Simulation summary

Task: estimate the r2SCAN-D4//PBE0-D3(BJ) result for the gas-phase reaction SnF4(thf) → SnF4 + THF (thf: tetrahydrofuran) (remark: not checked against measurements).
Answer: bond dissociation enthalpy at 298 K 103.6 kJ/mol

Task: estimate the ωB97M(2)//PBE0-D3(BJ) result for the gas-phase reaction InMe2(CH2tBu) → InMe2 + CH2tBu (remark: not checked against measurements).
Answer: bond dissociation enthalpy at 298 K 261.5 kJ/mol

Task: estimate the ωB97M(2)//PBE0-D3(BJ) result for the gas-phase reaction NbOF3 → NbOF2 + F (remark: not checked against measurements).
Answer: bond dissociation enthalpy at 298 K 600.7 kJ/mol

Task: estimate the PBE0-D3(BJ) result for the gas-phase reaction PbI2 → PbI + I (remark: spin-orbit coupling is treated only roughly).
Answer: bond dissociation enthalpy at 298 K 221.1 kJ/mol and molar reaction entropy Δ_rS_m at 298 K and 1 bar 112 J/(mol K)

Q: What does CCSD(T)//PBE0-D3(BJ) give for the gas-phase reaction Ru(PhEt)(chd) → Ru(PhEt) + chd (PhEt: ethylbenzene, chd: 1,3-cyclohexadiene) (remark: not checked against measurements)?
A: The bond dissociation enthalpy at 298 K is 380.7 kJ/mol.

Q: What does ωB97M-V//PBE0-D3(BJ) in PySCF give for the gas-phase reaction GeCl2(NH2Me) → GeCl2 + MeNH2 (remark: not checked against measurements)?
A: The bond dissociation enthalpy at 298 K is 105.2 kJ/mol.

Q: What does CCSD(T)//PBE0-D3(BJ) give for the gas-phase reaction SiMe3(NiPr2) → SiMe3 + NiPr2 (remark: not checked against measurements)?
A: The bond dissociation enthalpy at 298 K is 385.6 kJ/mol.

Q: What does ωB97M(2)//PBE0-D3(BJ) give for the gas-phase reaction SnCpCl3 → SnCpCl2 + Cl?
A: The bond dissociation enthalpy at 298 K is 359.8 kJ/mol.

Task: estimate the ωB97M(2)//PBE0-D3(BJ) result for the gas-phase reaction GaCl2(NH2) → GaCl2 + NH2 (remark: not checked against measurements).
Answer: bond dissociation enthalpy at 298 K 369.9 kJ/mol

Task: estimate the r2SCAN-D4//PBE0-D3(BJ) result for the gas-phase reaction LaBr2 → LaBr + Br (remark: not checked against measurements; a ground state's spin is unsure).
Answer: bond dissociation enthalpy at 298 K 449.4 kJ/mol

Q: What does ωB97M(2)//PBE0-D3(BJ) give for the gas-phase reaction VCl3(SH) → VCl3 + SH (remark: not checked against measurements)?
A: The bond dissociation enthalpy at 298 K is 248.9 kJ/mol.

Q: What does CCSD(T)//PBE0-D3(BJ) give for the gas-phase reaction Mg(mmp)2 → Mg(mmp) + mmp (mmp: 1-methoxy-2-methyl-2-propoxo) (remark: not checked against measurements)?
A: The bond dissociation enthalpy at 298 K is 501.9 kJ/mol.

Q: What does ωB97M(2)//PBE0-D3(BJ) give for the gas-phase reaction SeBr2 → SeBr + Br?
A: The bond dissociation enthalpy at 298 K is 195.0 kJ/mol.

Task: estimate the r2SCAN-D4//PBE0-D3(BJ) result for the gas-phase reaction MnF → Mn + F.
Answer: bond dissociation enthalpy at 298 K 502.6 kJ/mol

Task: estimate the ωB97M(2)//PBE0-D3(BJ) result for the gas-phase reaction CoCl → Co + Cl.
Answer: bond dissociation enthalpy at 298 K 361.0 kJ/mol

Task: estimate the r2SCAN-D4//PBE0-D3(BJ) result for the gas-phase reaction Ag(hfac)(CO) → Ag(hfac) + CO (hfac: hexafluoroacetylacetonato) (remark: not checked against measurements).
Answer: bond dissociation enthalpy at 298 K 130.2 kJ/mol

Q: What does CCSD(T)//PBE0-D3(BJ) give for the gas-phase reaction YCl3(NH2Me) → YCl3 + MeNH2 (remark: not checked against measurements)?
A: The bond dissociation enthalpy at 298 K is 159.1 kJ/mol.

Q: What does PBE0-D3(BJ) give for the gas-phase reaction Ti(NEt2)(OMe)3 → Ti(OMe)3 + NEt2 (remark: not checked against measurements)?
A: The bond dissociation enthalpy at 298 K is 276.9 kJ/mol and the molar reaction entropy Δ_rS_m at 298 K and 1 bar is 220 J/(mol K).

Task: estimate the ωB97M(2)//PBE0-D3(BJ) result for the gas-phase reaction MoF(OH)4 → Mo(OH)4 + F.
Answer: bond dissociation enthalpy at 298 K 455.1 kJ/mol

Task: estimate the ωB97M-V//PBE0-D3(BJ) result for the gas-phase reaction Zr(OMe)4(NH3) → Zr(OMe)4 + NH3 (remark: not checked against measurements).
Answer: bond dissociation enthalpy at 298 K 53.1 kJ/mol, reaction free energy at 298 K and 1 bar 18 kJ/mol, reaction free energy at 500 K and 1 bar -7 kJ/mol and reaction free energy at 700 K and 1 bar -30 kJ/mol

Task: estimate the r2SCAN-D4//PBE0-D3(BJ) result for the gas-phase reaction YCp2(NHtBu) → YCp2 + NHtBu (remark: not checked against measurements).
Answer: bond dissociation enthalpy at 298 K 366.8 kJ/mol

Q: What does ωB97M-V//PBE0-D3(BJ) give for the gas-phase reaction CoCl2 → CoCl + Cl?
A: The bond dissociation enthalpy at 298 K is 410.1 kJ/mol, the reaction free energy at 298 K and 1 bar is 374 kJ/mol, the reaction free energy at 500 K and 1 bar is 348 kJ/mol and the reaction free energy at 700 K and 1 bar is 322 kJ/mol.

Task: estimate the CCSD(T)//PBE0-D3(BJ) result for the gas-phase reaction Se(NCO)2 → Se(NCO) + NCO (remark: not checked against measurements).
Answer: bond dissociation enthalpy at 298 K 247.7 kJ/mol

Q: What does ωB97M-V//PBE0-D3(BJ) give for the gas-phase reaction Zr(NMe2)3(dmae) → Zr(NMe2)3 + dmae (dmae: 2-dimethylaminoethoxo) (remark: not checked against measurements)?
A: The bond dissociation enthalpy at 298 K is 521.1 kJ/mol, the reaction free energy at 298 K and 1 bar is 456 kJ/mol, the reaction free energy at 500 K and 1 bar is 411 kJ/mol and the reaction free energy at 700 K and 1 bar is 367 kJ/mol.